DFT results

Sc3InGa2N6 in P2/m | PBE0 (remark: doubtful: it includes the strain energy of another functional's geometry) | mixing enthalpy with respect to P2/m ScInN2 and P2/m ScGaN2 31.45 meV per atom